Task: estimate the HSEsol result for the (010) facet of Fe<sub>2</sub>Hf<sub>3</sub>Si<sub>4</sub> (C2/m) (3.9 Å thick film).
Answer: density of states N(E) averaged over approximately E<sub>F</sub> ± 0.2 eV 0.208 states/eV per atom, spin polarization around the Fermi energy 18.60 % and largest on-site spin moment 2.767 μ_B

Q: What does r2SCAN+SOC give for neutral antisite hafnium on the antimony sublattice (HfSb) in ordered Hf<sub>0.5</sub>Zr<sub>0.5</sub>Sb<sub>0.5</sub>As<sub>0.5</sub> (P-3m1) (32-site supercell, all Δμ = 0 relative to the elemental phases) (remark: doubtful: it includes the strain energy of another functional's geometry)?
A: The E<sub>form</sub> is 5.04 eV.